Relaxed structures from a DFT study of these cases:
- MoCl5 adsorbed on a full inhibitor layer of bis(dimethylamino)dimethylsilane (bound by SiMe2(NMe2)2 → SiC4H12N* + C2H6N*; 1.3 per nm²) on bare C54-TiSi2(001)
- the reaction MoCl5 → MoCl4* + Cl* at a full inhibitor layer of bis(dimethylamino)dimethylsilane (bound by SiMe2(NMe2)2 → SiC4H12N* + C2H6N*; 1.3 per nm²) on bare C54-TiSi2(001)
- MoCl5 adsorbed on a full inhibitor layer of bis(dimethylamino)dimethylsilane (bound by SiMe2(NMe2)2 → SiC4H12N* + C2H6N*; 1.3 per nm²), less one molecule per cell, on bare C54-TiSi2(001)
- the reaction MoCl5 → MoCl4* + Cl* at a full inhibitor layer of bis(dimethylamino)dimethylsilane (bound by SiMe2(NMe2)2 → SiC4H12N* + C2H6N*; 1.3 per nm²), less one molecule per cell, on bare C54-TiSi2(001)

They can include metastable forms and reference structures, such as a clean host or a free molecule. Learned potentials proposed many of the starting structures, and made any amorphous part.

A slab (C12Cl5H36MoN4Si66Ti32, net moment 0.7 μB), relaxed in r2SCAN+rVV10 with the first 48 atoms held:
156
Lattice="12.5473 0 0 -1.763 12.492 0 0 0 25" pbc="T T F"
Si 4.962 0.254 6
Ti 2.242 0.781 6
Si 12.07 1.307 6
Si 9.447 1.816 6
Ti 6.727 2.342 6
Si 4.008 2.869 6
Si 1.384 3.377 6
Ti 11.212 3.904 6
Si 8.493 4.43 6
Si 5.869 4.939 6
Ti 3.15 5.465 6
Si 0.43 5.992 6
Si 10.354 6.5 6
Ti 7.634 7.027 6
Si 4.915 7.553 6
Si 2.292 8.062 6
Ti -0.428 8.588 6
Si 9.4 9.115 6
Si 6.776 9.623 6
Ti 4.057 10.15 6
Si 1.338 10.676 6
Si -1.286 11.184 6
Ti 8.542 11.711 6
Si 5.822 12.238 6
Ti 0 0 8.127
Si 9.828 0.527 8.127
Si 7.204 1.035 8.127
Ti 4.485 1.562 8.127
Si 1.765 2.088 8.127
Si 11.689 2.596 8.127
Ti 8.97 3.123 8.127
Si 6.25 3.65 8.127
Si 3.627 4.158 8.127
Ti 0.907 4.684 8.127
Si 10.735 5.211 8.127
Si 8.112 5.719 8.127
Ti 5.392 6.246 8.127
Si 2.673 6.773 8.127
Si 0.049 7.281 8.127
Ti 9.877 7.808 8.127
Si 7.158 8.334 8.127
Si 4.534 8.842 8.127
Ti 1.815 9.369 8.127
Si -0.905 9.896 8.127
Si 9.019 10.404 8.127
Ti 6.299 10.931 8.127
Si 3.58 11.457 8.127
Si 0.956 11.965 8.127
Ti 6.289 0.002 10.237
Si 3.577 0.502 10.242
Si 8.058 2.088 10.21
Si 0.017 3.61 10.245
Si 10.795 8.863 10.244
Si 5.396 9.856 10.249
Si 7.232 11.961 10.245
Si 0.903 1.057 10.265
Si 5.384 2.628 10.293
Ti 2.695 3.112 10.29
Si 9.863 4.176 10.277
Si 4.478 5.175 10.284
Si 1.834 5.723 10.258
Ti -0.877 6.232 10.284
Si 8.945 6.739 10.254
Si 6.294 7.271 10.322
Si 0.901 8.305 10.262
Ti 8.08 9.382 10.284
Si 2.775 10.405 10.295
Ti 0.031 10.938 10.297
Si 9.863 11.457 10.287
Ti 10.751 1.535 10.385
Ti 7.16 4.714 10.359
Ti 3.619 7.822 10.394
Si 4.938 11.073 12.246
Ti 8.442 0.789 12.319
Si 5.706 1.314 12.309
Si 3.128 1.628 12.304
Si 10.212 3.023 12.346
Si 7.625 3.203 12.262
Si 2.19 4.554 12.328
Si -0.371 4.792 12.271
Si 11.15 7.616 12.297
Si 8.546 7.94 12.269
Si 0.582 9.527 12.329
Si -0.638 12.325 12.293
Si 4.269 6.344 12.353
Ti 1.338 7.024 12.42
Ti 10.323 10.068 12.435
Si 7.562 10.843 12.352
Ti 2.193 11.691 12.433
Ti 0.419 2.363 12.51
Ti 9.459 5.499 12.543
Ti 5.851 8.616 12.542
Ti 4.839 3.814 12.64
Si 3.119 9.267 12.644
Si 11.151 0.076 12.69
Si 6.849 6.075 12.682
N 7.846 5.665 14.25
Mo -0.419 8.53 14.414
H 7.342 3.604 14.508
N 4.653 3.571 14.591
Cl 10.96 6.286 14.597
H 8.37 7.661 14.741
Cl 0.811 10.809 14.728
H 5.006 11.961 14.744
N 0.103 2.187 14.755
H 9.207 2.221 14.816
Cl 1.491 7.021 14.767
N 5.423 8.824 14.832
Cl 10.055 9.762 14.758
Si 11.364 0.873 14.928
H 5.863 1.859 14.87
H 3.418 5.251 14.907
Si 3.802 9.69 14.932
H 1.679 0.765 14.986
H 2.185 2.463 14.972
H 5.715 6.699 15.008
H 11.298 3.776 15.1
C 7.645 4.476 15.086
H 4.068 7.235 15.15
H 3.286 12.137 15.057
C 8.126 6.723 15.235
H 6.605 10.527 15.227
C 1.413 1.768 15.312
H 0.452 4.213 15.28
C 4.162 11.522 15.274
C 5.135 2.47 15.403
C 5.095 7.491 15.409
C 9.72 1.573 15.528
C -0.286 3.427 15.459
C 3.921 4.47 15.468
H 8.578 4.242 15.609
H 7.408 9.019 15.614
C 6.451 9.529 15.634
H 9.082 0.698 15.713
H 4.308 1.812 15.712
H 6.868 4.662 15.837
H 8.98 6.447 15.848
H 7.286 6.863 15.911
H 3.158 3.931 16.048
H 4.591 4.937 16.205
H 5.609 2.837 16.325
H -1.465 11.811 16.305
H 1.39 1.784 16.408
H 4.347 11.615 16.35
C 10.155 12.368 16.415
H 9.802 2.111 16.477
H -0.35 3.252 16.541
H 5.17 7.507 16.502
C 3.081 9.222 16.61
H 2.68 8.222 16.73
H 6.135 9.618 16.681
H 9.376 11.66 16.7
Cl -0.461 8.505 16.846
H 2.282 9.921 16.856
H 12.031 0.588 17.242
H 3.882 9.368 17.345

A slab (C12Cl5H36MoN4Si66Ti32, net moment 0.7 μB), relaxed in r2SCAN+rVV10 with the first 48 atoms held:
156
Lattice="12.5473 0 0 -1.763 12.492 0 0 0 25" pbc="T T F"
Si 4.962 0.254 6
Ti 2.242 0.781 6
Si 12.07 1.307 6
Si 9.447 1.816 6
Ti 6.727 2.342 6
Si 4.008 2.869 6
Si 1.384 3.377 6
Ti 11.212 3.904 6
Si 8.493 4.43 6
Si 5.869 4.939 6
Ti 3.15 5.465 6
Si 0.43 5.992 6
Si 10.354 6.5 6
Ti 7.634 7.027 6
Si 4.915 7.553 6
Si 2.292 8.062 6
Ti -0.428 8.588 6
Si 9.4 9.115 6
Si 6.776 9.623 6
Ti 4.057 10.15 6
Si 1.338 10.676 6
Si -1.286 11.184 6
Ti 8.542 11.711 6
Si 5.822 12.238 6
Ti 0 0 8.127
Si 9.828 0.527 8.127
Si 7.204 1.035 8.127
Ti 4.485 1.562 8.127
Si 1.765 2.088 8.127
Si 11.689 2.596 8.127
Ti 8.97 3.123 8.127
Si 6.25 3.65 8.127
Si 3.627 4.158 8.127
Ti 0.907 4.684 8.127
Si 10.735 5.211 8.127
Si 8.112 5.719 8.127
Ti 5.392 6.246 8.127
Si 2.673 6.773 8.127
Si 0.049 7.281 8.127
Ti 9.877 7.808 8.127
Si 7.158 8.334 8.127
Si 4.534 8.842 8.127
Ti 1.815 9.369 8.127
Si -0.905 9.896 8.127
Si 9.019 10.404 8.127
Ti 6.299 10.931 8.127
Si 3.58 11.457 8.127
Si 0.956 11.965 8.127
Ti 6.294 0.004 10.219
Si 3.583 0.498 10.243
Si 8.064 2.079 10.217
Si 7.242 11.958 10.242
Si 0.909 1.055 10.267
Si 5.392 2.61 10.297
Ti 2.701 3.112 10.288
Si 0.005 3.618 10.253
Si 9.845 4.225 10.31
Ti 7.162 4.688 10.298
Si 4.498 5.171 10.27
Si 1.826 5.714 10.253
Ti -0.869 6.232 10.301
Si 8.954 6.724 10.302
Si 6.281 7.295 10.269
Si 0.909 8.303 10.26
Si 10.798 8.84 10.264
Ti 8.096 9.363 10.304
Si 5.396 9.877 10.26
Si 2.784 10.413 10.289
Ti 0.04 10.936 10.298
Si 9.873 11.449 10.297
Ti 10.752 1.541 10.398
Ti 3.604 7.835 10.377
Ti 8.458 0.783 12.329
Si 5.735 1.281 12.328
Si 3.153 1.641 12.3
Si 7.559 3.181 12.272
Si 2.139 4.521 12.329
Si -0.424 4.783 12.299
Si 6.641 6.119 12.338
Si 4.1 6.328 12.318
Si 0.636 9.537 12.313
Si 7.584 10.85 12.341
Si 4.953 11.121 12.265
Si -0.61 12.331 12.295
Si 10.165 3.027 12.354
Ti 1.369 7.023 12.409
Si 11.179 7.601 12.351
Si 8.594 7.938 12.353
Ti 2.222 11.695 12.444
Ti 0.42 2.365 12.514
Ti 5.872 8.61 12.523
Ti 10.362 10.069 12.452
Ti 4.845 3.832 12.627
Si 11.186 0.064 12.711
Si 3.235 9.302 12.677
Ti 9.245 5.429 12.82
Mo -0.272 8.594 14.419
N 4.654 3.538 14.573
Cl 11.233 6.4 14.65
H 7.604 3.355 14.652
N 8.474 5.293 14.678
Cl 1.681 7.125 14.74
Cl 1.014 10.923 14.716
H 5.851 1.812 14.847
N 0.115 2.203 14.755
N 5.707 8.729 14.773
Cl 10.203 9.803 14.79
H 5.224 11.848 14.801
H 9.321 2.254 14.867
H 2.194 2.523 14.939
H 3.434 5.231 14.914
H 6.336 6.706 14.938
H 1.723 0.816 14.979
Si 11.42 0.855 14.952
H 4.595 6.953 15.005
Si 4.079 9.556 14.964
H 11.283 3.777 15.107
H 6.955 10.41 15.107
C 1.442 1.817 15.297
H 0.436 4.227 15.29
C 7.74 4.215 15.308
C 5.554 7.361 15.316
H 7.746 8.851 15.311
H 3.544 11.963 15.315
C 5.11 2.414 15.372
H 8.937 7.26 15.35
C 4.451 11.362 15.396
C 9.777 1.536 15.548
C -0.296 3.435 15.464
C 3.947 4.446 15.464
C 6.819 9.395 15.478
H 9.098 0.679 15.644
H 4.273 1.749 15.64
H 6.74 4.55 15.607
C 8.642 6.289 15.738
H 3.193 3.915 16.062
H 8.257 3.872 16.216
H 4.638 4.91 16.184
H 5.56 2.759 16.313
H 7.716 6.4 16.308
H -1.357 11.842 16.334
H 1.434 1.844 16.393
H 5.584 7.376 16.411
H 4.76 11.385 16.446
C 10.252 12.382 16.443
H 9.841 2.003 16.535
H -0.358 3.254 16.545
H 9.411 5.973 16.453
C 3.384 8.96 16.606
H 6.628 9.432 16.559
H 3.219 7.893 16.712
H 2.43 9.453 16.799
H 9.491 11.665 16.752
Cl -0.237 8.639 16.852
H 12.121 0.622 17.253
H 4.092 9.283 17.378

A slab (C12H36N4Si66Ti32), relaxed in r2SCAN+rVV10 with the first 48 atoms held:
150
Lattice="12.5473 0 0 -1.763 12.492 0 0 0 25" pbc="T T F"
Si 4.962 0.254 6
Ti 2.242 0.781 6
Si 12.07 1.307 6
Si 9.447 1.816 6
Ti 6.727 2.342 6
Si 4.008 2.869 6
Si 1.384 3.377 6
Ti 11.212 3.904 6
Si 8.493 4.43 6
Si 5.869 4.939 6
Ti 3.15 5.465 6
Si 0.43 5.992 6
Si 10.354 6.5 6
Ti 7.634 7.027 6
Si 4.915 7.553 6
Si 2.292 8.062 6
Ti -0.428 8.588 6
Si 9.4 9.115 6
Si 6.776 9.623 6
Ti 4.057 10.15 6
Si 1.338 10.676 6
Si -1.286 11.184 6
Ti 8.542 11.711 6
Si 5.822 12.238 6
Ti 0 0 8.127
Si 9.828 0.527 8.127
Si 7.204 1.035 8.127
Ti 4.485 1.562 8.127
Si 1.765 2.088 8.127
Si 11.689 2.596 8.127
Ti 8.97 3.123 8.127
Si 6.25 3.65 8.127
Si 3.627 4.158 8.127
Ti 0.907 4.684 8.127
Si 10.735 5.211 8.127
Si 8.112 5.719 8.127
Ti 5.392 6.246 8.127
Si 2.673 6.773 8.127
Si 0.049 7.281 8.127
Ti 9.877 7.808 8.127
Si 7.158 8.334 8.127
Si 4.534 8.842 8.127
Ti 1.815 9.369 8.127
Si -0.905 9.896 8.127
Si 9.019 10.404 8.127
Ti 6.299 10.931 8.127
Si 3.58 11.457 8.127
Si 0.956 11.965 8.127
Si 3.558 0.507 10.236
Si 8.065 2.061 10.216
Ti 11.662 6.253 10.232
Ti 8.095 9.375 10.233
Ti 4.52 12.476 10.218
Si 0.927 1.035 10.328
Ti 10.768 1.538 10.346
Si 5.392 2.601 10.318
Ti 2.687 3.118 10.321
Si -0.019 3.66 10.309
Si 9.873 4.165 10.256
Si 4.479 5.187 10.31
Si 1.84 5.733 10.264
Si 8.927 6.806 10.287
Si 6.307 7.324 10.33
Ti 3.611 7.803 10.346
Si 0.86 8.354 10.271
Si 10.818 8.807 10.274
Si 5.365 9.887 10.321
Si 2.768 10.398 10.271
Ti 0.018 10.929 10.251
Si 9.872 11.43 10.264
Si 7.249 11.918 10.283
Ti 7.173 4.73 10.404
Si 3.171 1.616 12.317
Si 10.221 2.989 12.328
Si 7.617 3.145 12.281
Ti 8.489 0.75 12.351
Si 5.794 1.219 12.357
Si 2.106 4.568 12.366
Si -0.477 4.995 12.383
Si 4.26 6.381 12.385
Ti 1.297 7.027 12.383
Si 11.178 7.498 12.402
Si 8.55 8.155 12.362
Si 0.518 9.634 12.382
Ti 10.38 10.107 12.382
Si 7.678 10.632 12.445
Si 4.979 11.244 12.363
Ti 2.272 11.702 12.39
Si -0.489 12.21 12.393
Si 11.148 0.104 12.51
Ti 0.398 2.373 12.542
Ti 9.41 5.448 12.46
Si 3.014 9.12 12.456
Ti 4.846 3.799 12.646
Ti 5.845 8.657 12.604
Si 6.938 6.242 12.71
N 8.071 5.695 14.229
H 7.265 3.754 14.539
N 4.722 3.536 14.612
Si 11.426 0.781 14.739
H 8.658 7.69 14.734
Si 3.458 9.163 14.725
N 0.144 2.116 14.805
H 5.866 1.779 14.877
H 3.581 5.272 14.907
N 5.26 8.93 14.922
H 3.418 11.698 14.881
H 1.752 0.741 15.025
H 9.359 2.178 15.123
H 11.307 3.699 15.09
C 7.73 4.564 15.097
C 8.743 6.669 15.114
H 5.739 10.987 15.101
H 2.196 2.44 15.183
H 9.812 6.438 15.201
H 5.123 6.837 15.194
H 1.851 10.933 15.269
H -1.359 11.36 15.35
C 1.427 1.701 15.42
C 5.213 2.451 15.436
H 0.449 4.127 15.373
C 2.939 10.853 15.391
C -0.3 3.341 15.505
C 4.03 4.465 15.482
H 9.17 0.492 15.612
C 9.859 1.347 15.621
H 8.632 4.18 15.588
H 2.652 6.909 15.559
H 7.026 9.875 15.579
C 5.946 10.044 15.608
H 6.634 7.567 15.732
C 5.558 7.702 15.685
H 1.44 8.187 15.674
H 9.49 11.044 15.72
C 10.275 11.807 15.749
H 4.385 1.848 15.844
C 2.503 7.957 15.815
H 7.024 4.878 15.877
H 3.228 3.972 16.054
H 8.315 6.631 16.122
H 4.714 4.9 16.23
H 5.78 2.837 16.298
H 1.328 1.628 16.511
H 3.146 10.964 16.46
H -0.425 3.151 16.578
H 10.023 1.618 16.669
H 5.174 7.765 16.713
H 5.627 10.117 16.656
H 10.446 12.069 16.798
H 2.723 8.082 16.88

A slab (C12Cl5H36MoN4Si66Ti32, net moment 1.8 μB), relaxed in r2SCAN+rVV10 with the first 48 atoms held:
156
Lattice="12.5473 0 0 -1.763 12.492 0 0 0 25" pbc="T T F"
Si 4.962 0.254 6
Ti 2.242 0.781 6
Si 12.07 1.307 6
Si 9.447 1.816 6
Ti 6.727 2.342 6
Si 4.008 2.869 6
Si 1.384 3.377 6
Ti 11.212 3.904 6
Si 8.493 4.43 6
Si 5.869 4.939 6
Ti 3.15 5.465 6
Si 0.43 5.992 6
Si 10.354 6.5 6
Ti 7.634 7.027 6
Si 4.915 7.553 6
Si 2.292 8.062 6
Ti -0.428 8.588 6
Si 9.4 9.115 6
Si 6.776 9.623 6
Ti 4.057 10.15 6
Si 1.338 10.676 6
Si -1.286 11.184 6
Ti 8.542 11.711 6
Si 5.822 12.238 6
Ti 0 0 8.127
Si 9.828 0.527 8.127
Si 7.204 1.035 8.127
Ti 4.485 1.562 8.127
Si 1.765 2.088 8.127
Si 11.689 2.596 8.127
Ti 8.97 3.123 8.127
Si 6.25 3.65 8.127
Si 3.627 4.158 8.127
Ti 0.907 4.684 8.127
Si 10.735 5.211 8.127
Si 8.112 5.719 8.127
Ti 5.392 6.246 8.127
Si 2.673 6.773 8.127
Si 0.049 7.281 8.127
Ti 9.877 7.808 8.127
Si 7.158 8.334 8.127
Si 4.534 8.842 8.127
Ti 1.815 9.369 8.127
Si -0.905 9.896 8.127
Si 9.019 10.404 8.127
Ti 6.299 10.931 8.127
Si 3.58 11.457 8.127
Si 0.956 11.965 8.127
Ti 6.292 0.009 10.242
Si 3.574 0.512 10.239
Si 8.062 2.083 10.206
Si 0.011 3.609 10.248
Si 8.953 6.72 10.244
Si 10.802 8.852 10.249
Si 5.397 9.849 10.245
Si 7.238 11.957 10.244
Si 0.911 1.051 10.269
Si 5.376 2.643 10.285
Ti 2.685 3.133 10.268
Si 9.868 4.165 10.275
Ti 7.157 4.707 10.348
Si 4.467 5.188 10.285
Si 1.826 5.736 10.264
Ti -0.873 6.22 10.277
Si 6.282 7.265 10.329
Si 0.892 8.347 10.308
Ti 8.082 9.375 10.285
Si 2.774 10.415 10.303
Ti 0.037 10.941 10.302
Si 9.871 11.45 10.294
Ti 10.756 1.527 10.373
Ti 3.608 7.836 10.402
Si 4.957 11.061 12.234
Ti 8.442 0.784 12.316
Si 5.706 1.353 12.298
Si 3.107 1.685 12.271
Si 10.22 2.996 12.337
Si 7.621 3.196 12.251
Si 2.168 4.544 12.33
Si -0.402 4.786 12.287
Si 11.141 7.577 12.284
Si 8.517 7.9 12.255
Si 7.562 10.838 12.35
Si -0.632 12.312 12.305
Si 4.235 6.355 12.358
Ti 1.323 7.026 12.437
Si 0.561 9.593 12.44
Ti 10.332 10.059 12.443
Ti 0.421 2.361 12.521
Ti 2.226 11.766 12.481
Ti 4.829 3.825 12.637
Ti 9.421 5.468 12.55
Ti 5.863 8.604 12.557
Si 11.152 0.075 12.687
Si 6.789 6.021 12.666
Si 3.142 9.305 12.684
N 7.783 5.617 14.223
Mo -0.483 8.476 14.387
H 7.361 3.538 14.492
N 4.644 3.585 14.586
Cl 10.823 5.968 14.559
H 8.163 7.638 14.69
Cl 9.976 9.687 14.741
Cl 1.46 11.572 14.713
N 0.098 2.184 14.758
Cl 1.412 6.965 14.788
H 5.538 11.795 14.757
H 1.74 0.839 14.933
Si 11.403 0.835 14.93
H 5.9 1.907 14.866
H 9.248 2.177 14.901
H 2.163 2.555 14.945
H 3.41 5.264 14.926
N 5.493 8.769 14.871
Si 3.956 9.786 14.932
H 5.607 6.628 15.037
C 7.632 4.425 15.063
H 4.001 7.294 15.144
H 3.871 12.295 15.057
H 11.229 3.687 15.196
C 8.036 6.684 15.196
C 1.431 1.817 15.282
H 0.363 4.206 15.325
H 6.907 10.295 15.266
C 4.614 11.538 15.277
C 5.123 2.468 15.383
C 5.04 7.464 15.427
C -0.328 3.38 15.506
C 3.913 4.474 15.474
C 9.76 1.491 15.578
H 4.309 1.769 15.622
H 8.58 4.232 15.575
H 9.118 0.612 15.718
C 6.521 9.396 15.742
H 6.854 4.583 15.817
H 8.945 6.485 15.758
H 7.224 6.741 15.917
H 7.361 8.742 15.929
H 3.153 3.928 16.049
H 4.585 4.929 16.217
H -1.349 11.746 16.18
H 5.542 2.819 16.337
H 1.431 1.809 16.378
H 4.813 11.579 16.354
C 10.28 12.302 16.36
H 5.09 7.466 16.521
H 9.848 1.979 16.553
H -0.341 3.171 16.585
H 2.557 8.452 16.609
C 3.127 9.375 16.57
H 6.093 9.666 16.714
H 9.522 11.591 16.688
Cl -0.389 8.696 16.789
H 2.446 10.184 16.83
H 12.215 0.51 17.186
H 3.907 9.336 17.339

A slab (C12H36N4Si66Ti32), relaxed in r2SCAN+rVV10 with the first 48 atoms held:
150
Lattice="12.5473 0 0 -1.763 12.492 0 0 0 25" pbc="T T F"
Si 4.962 0.254 6
Ti 2.242 0.781 6
Si 12.07 1.307 6
Si 9.447 1.816 6
Ti 6.727 2.342 6
Si 4.008 2.869 6
Si 1.384 3.377 6
Ti 11.212 3.904 6
Si 8.493 4.43 6
Si 5.869 4.939 6
Ti 3.15 5.465 6
Si 0.43 5.992 6
Si 10.354 6.5 6
Ti 7.634 7.027 6
Si 4.915 7.553 6
Si 2.292 8.062 6
Ti -0.428 8.588 6
Si 9.4 9.115 6
Si 6.776 9.623 6
Ti 4.057 10.15 6
Si 1.338 10.676 6
Si -1.286 11.184 6
Ti 8.542 11.711 6
Si 5.822 12.238 6
Ti 0 0 8.127
Si 9.828 0.527 8.127
Si 7.204 1.035 8.127
Ti 4.485 1.562 8.127
Si 1.765 2.088 8.127
Si 11.689 2.596 8.127
Ti 8.97 3.123 8.127
Si 6.25 3.65 8.127
Si 3.627 4.158 8.127
Ti 0.907 4.684 8.127
Si 10.735 5.211 8.127
Si 8.112 5.719 8.127
Ti 5.392 6.246 8.127
Si 2.673 6.773 8.127
Si 0.049 7.281 8.127
Ti 9.877 7.808 8.127
Si 7.158 8.334 8.127
Si 4.534 8.842 8.127
Ti 1.815 9.369 8.127
Si -0.905 9.896 8.127
Si 9.019 10.404 8.127
Ti 6.299 10.931 8.127
Si 3.58 11.457 8.127
Si 0.956 11.965 8.127
Si 3.558 0.506 10.235
Si 8.066 2.062 10.216
Ti 11.662 6.253 10.232
Ti 8.096 9.375 10.234
Ti 0.018 10.93 10.248
Ti 4.521 12.477 10.22
Si 0.928 1.032 10.331
Ti 10.769 1.538 10.347
Si 5.391 2.602 10.317
Ti 2.686 3.119 10.321
Si -0.019 3.66 10.309
Si 9.874 4.163 10.257
Si 4.478 5.186 10.311
Si 1.839 5.734 10.264
Si 8.928 6.805 10.285
Si 6.307 7.322 10.33
Ti 3.61 7.804 10.346
Si 0.86 8.357 10.273
Si 10.819 8.807 10.274
Si 5.366 9.884 10.318
Si 2.769 10.399 10.271
Si 9.872 11.429 10.265
Si 7.25 11.919 10.281
Ti 7.174 4.73 10.403
Ti 8.486 0.749 12.348
Si 3.17 1.615 12.315
Si 10.222 2.987 12.329
Si 7.617 3.146 12.28
Si 5.79 1.229 12.353
Si 2.104 4.572 12.367
Si -0.479 4.995 12.383
Si 4.261 6.381 12.385
Ti 1.294 7.03 12.383
Si 11.179 7.498 12.402
Si 8.55 8.148 12.358
Si 0.516 9.646 12.386
Ti 10.376 10.105 12.383
Si 7.675 10.638 12.444
Si 4.986 11.233 12.357
Ti 2.278 11.705 12.392
Si -0.483 12.198 12.397
Si 11.15 0.106 12.513
Ti 0.401 2.373 12.542
Ti 9.408 5.447 12.46
Si 3.015 9.119 12.456
Ti 4.843 3.8 12.647
Ti 5.844 8.655 12.603
Si 6.937 6.238 12.708
N 8.071 5.691 14.228
H 7.265 3.751 14.541
N 4.719 3.534 14.613
Si 11.433 0.784 14.743
H 8.663 7.686 14.73
Si 3.46 9.164 14.725
N 0.158 2.113 14.804
H 5.877 1.785 14.877
H 3.565 5.261 14.91
N 5.261 8.925 14.919
H 3.452 11.701 14.898
H 1.757 0.729 15.021
H 9.369 2.184 15.141
H 11.329 3.704 15.092
C 7.729 4.562 15.097
C 8.744 6.666 15.112
H 5.755 10.978 15.101
H 2.213 2.425 15.172
H 9.813 6.431 15.2
H 5.108 6.832 15.189
H 1.865 10.955 15.232
H -1.361 11.353 15.347
C 1.44 1.692 15.415
C 5.214 2.448 15.434
H 0.475 4.124 15.369
C 2.948 10.858 15.385
C -0.277 3.341 15.504
C 4.023 4.458 15.485
C 9.879 1.36 15.642
H 8.631 4.178 15.588
H 2.64 6.916 15.552
H 7.032 9.856 15.584
C 5.953 10.034 15.607
H 9.192 0.505 15.66
H 6.629 7.548 15.716
C 5.554 7.693 15.678
H 1.442 8.206 15.69
H 9.488 11.051 15.73
H 4.389 1.836 15.833
C 2.503 7.964 15.819
C 10.279 11.808 15.752
H 7.023 4.877 15.878
H 3.227 3.958 16.059
H 8.316 6.632 16.12
H 4.705 4.898 16.23
H 5.771 2.834 16.303
H 1.345 1.623 16.506
H 3.122 10.955 16.462
H -0.4 3.152 16.578
H 10.064 1.647 16.682
H 5.179 7.758 16.709
H 5.631 10.109 16.655
H 10.459 12.071 16.798
H 2.735 8.077 16.883

A slab (C6Cl5H18MoN2Si65Ti32, net moment 0.9 μB), relaxed in r2SCAN+rVV10 with the first 48 atoms held:
129
Lattice="12.5473 0 0 -1.763 12.492 0 0 0 22.5" pbc="T T F"
Si 4.962 0.254 6
Ti 2.242 0.781 6
Si 12.07 1.307 6
Si 9.447 1.816 6
Ti 6.727 2.342 6
Si 4.008 2.869 6
Si 1.384 3.377 6
Ti 11.212 3.904 6
Si 8.493 4.43 6
Si 5.869 4.939 6
Ti 3.15 5.465 6
Si 0.43 5.992 6
Si 10.354 6.5 6
Ti 7.634 7.027 6
Si 4.915 7.553 6
Si 2.292 8.062 6
Ti -0.428 8.588 6
Si 9.4 9.115 6
Si 6.776 9.623 6
Ti 4.057 10.15 6
Si 1.338 10.676 6
Si -1.286 11.184 6
Ti 8.542 11.711 6
Si 5.822 12.238 6
Ti 0 0 8.127
Si 9.828 0.527 8.127
Si 7.204 1.035 8.127
Ti 4.485 1.562 8.127
Si 1.765 2.088 8.127
Si 11.689 2.596 8.127
Ti 8.97 3.123 8.127
Si 6.25 3.65 8.127
Si 3.627 4.158 8.127
Ti 0.907 4.684 8.127
Si 10.735 5.211 8.127
Si 8.112 5.719 8.127
Ti 5.392 6.246 8.127
Si 2.673 6.773 8.127
Si 0.049 7.281 8.127
Ti 9.877 7.808 8.127
Si 7.158 8.334 8.127
Si 4.534 8.842 8.127
Ti 1.815 9.369 8.127
Si -0.905 9.896 8.127
Si 9.019 10.404 8.127
Ti 6.299 10.931 8.127
Si 3.58 11.457 8.127
Si 0.956 11.965 8.127
Si 3.563 0.506 10.234
Si 8.046 2.101 10.243
Si 1.818 5.726 10.247
Si 10.797 8.897 10.222
Ti 0.027 10.951 10.229
Si 7.216 11.985 10.24
Si 0.944 1.012 10.334
Ti 10.77 1.541 10.338
Si 5.372 2.634 10.288
Ti 2.679 3.124 10.315
Si 0.01 3.601 10.261
Si 9.899 4.149 10.288
Ti 7.173 4.677 10.338
Si 4.469 5.181 10.277
Ti -0.854 6.248 10.303
Si 8.973 6.724 10.273
Si 6.302 7.277 10.312
Ti 3.582 7.816 10.284
Si 0.889 8.389 10.277
Ti 8.09 9.384 10.311
Si 5.376 9.877 10.285
Si 2.754 10.407 10.254
Si 9.861 11.459 10.313
Ti 4.515 12.484 10.288
Si 5.734 1.388 12.341
Si 3.162 1.619 12.311
Si 2.155 4.608 12.35
Si -0.405 4.775 12.293
Si 4.09 6.404 12.33
Si 11.209 7.721 12.271
Si 8.653 7.993 12.299
Si 7.592 10.872 12.328
Ti 8.416 0.777 12.358
Si 10.147 2.904 12.361
Si 7.613 3.237 12.381
Si 6.661 6.054 12.429
Ti 1.359 7.079 12.351
Si 3.062 9.227 12.355
Si 0.479 9.711 12.406
Si 5 11.053 12.389
Ti 2.302 11.723 12.388
Si -0.486 12.13 12.431
Ti 0.457 2.359 12.548
Ti 9.418 5.465 12.516
Ti 5.855 8.548 12.502
Ti 10.298 10.091 12.482
Si 11.164 0.231 12.61
Ti 4.827 3.877 12.623
Mo 7.952 7.051 14.458
N 4.724 3.766 14.572
Cl 10.372 6.367 14.643
Cl 7.907 4.577 14.677
Cl 9.128 9.445 14.663
N 0.278 2.298 14.775
Si 11.552 0.958 14.865
H 5.107 1.706 14.886
H 4.209 5.805 14.871
Cl 5.872 8.336 14.858
H 1.931 0.978 15.046
H 11.412 3.874 15.04
H 2.328 2.706 15.093
H 9.575 2.496 15.285
H 0.557 4.338 15.26
C 1.588 1.954 15.383
C 5.086 2.649 15.432
C -0.177 3.547 15.434
C 4.474 4.914 15.438
H -1.251 11.546 15.571
H 9.269 0.8 15.687
C 10.016 1.602 15.725
H 6.077 2.811 15.877
H 5.363 5.15 16.04
C 10.495 12.147 16.002
H 3.653 4.694 16.137
H 4.374 2.552 16.264
H 9.696 11.469 16.303
H 1.512 1.945 16.476
H -0.274 3.394 16.515
H 10.213 1.804 16.783
Cl 8.054 7.046 16.848
H 0.088 0.141 16.906
